When hexagonal FeTe (space group No. 194) is calculated with SCAN, the net magnetic moment μ is 1.01 μB/atom.
When tetragonal Mn$_4$IrSi$_7$ (space group No. 119) is calculated with GGA-PBE, the net magnetic moment μ is 0.00 μB/atom.
We ran r²SCAN on RuMnO4 (space group Cmmm) (remark: doubtful) and found that its net magnetic moment μ is 0.18 μB/atom.
When AgCo2 (space group P-3m1) is calculated with vdW-DF-cx, the net magnetic moment μ is 1.10 μB/atom.
When MnN (space group Fm-3m) is calculated with AM05, the net magnetic moment μ is 1.33 μB/atom.
We ran PBE+U on orthorhombic Ca$_4$Mn$_6$O$_{13}$ (space group No. 42) and found that its net magnetic moment μ is 0.00 μB/atom.
When beta-FeSO$_4$ (uniaxial [001] strain of +3%, laterally clamped) is calculated with GGA-PBEsol, the net magnetic moment μ is 0.67 μB/atom.
When tetragonal MnS (space group No. 119) is calculated with AM05, the net magnetic moment μ is 0.00 μB/atom.
We ran GGA-PBEsol on tetragonal LiNiO$_2$ (space group No. 123) (-0.75% (110) biaxial strain) and found that its net magnetic moment μ is 0.00 μB/atom.
When CdCl2-type MnCl$_2$ (keeping the CdCl$_2$ lattice) is calculated with rev-vdW-DF2, the net magnetic moment μ is 1.67 μB/atom.
When rocksalt VO (+3% (110) biaxial strain) is calculated with HSE03, the net magnetic moment μ is 0.00 μB/atom.
When tetragonal Cu$_2$Co$_2$AsSb (space group No. 99) is calculated with DFT-LDA, the net magnetic moment μ is 0.04 μB/atom.
When VNbO2Se2 (space group Cmmm) is calculated with BLYP, the net magnetic moment μ is 0.00 μB/atom.
When monoclinic TiV$_2$NbO$_8$ (space group No. 12) (+1.6% (010) biaxial strain) is calculated with GGA-PBEsol, the net magnetic moment μ is 0.25 μB/atom.
We ran DFT-LDA on trigonal CuGaO$_2$ (space group No. 156) (+0.5% (0001) biaxial strain) and found that its net magnetic moment μ is 0.00 μB/atom.
We ran revPBE on CsCl-type TiCu and found that its net magnetic moment μ is 0.44 μB/atom.
We ran rev-vdW-DF2 on the vanadium platinum selenide VPtSe₄ (space group P3̄m1, No. 164) and found that its net magnetic moment μ is 0.20 μB/atom.
When CrPtSe4 (space group P2/m) is calculated with rev-vdW-DF2, the net magnetic moment μ is 0.42 μB/atom.
In experiments on Co (fcc, Fm-3m), the saturation moment per atom is 1.7 μB (approximate value). When β-Co (↑↓↑↓ spin stacking of (001) planes) is calculated with GGA-PBEsol, the net magnetic moment μ is 0.00 μB/atom.
When CaCu5-type LaNi$_5$ (under 4 GPa pressure) is calculated with GGA-PBEsol (remark: doubtful), the net magnetic moment μ is 0.20 μB/atom.
When orthorhombic CrFeBP (space group No. 31) is calculated with PBE+D2, the net magnetic moment μ is 0.48 μB/atom.
When orthorhombic MnFe$_2$CoNi$_8$ (space group No. 25) (-1.2% [010] uniaxial strain) is calculated with RPBE, the net magnetic moment μ is 1.32 μB/atom.
When tetragonal EuNi$_2$GaSi (space group No. 107) is calculated with GGA-PBE, the net magnetic moment μ is 1.39 μB/atom.
When Co3Pt2Ni3 (space group Pm) (+4.5% uniaxial strain along [010]) is calculated with revPBE, the net magnetic moment μ is 0.99 μB/atom.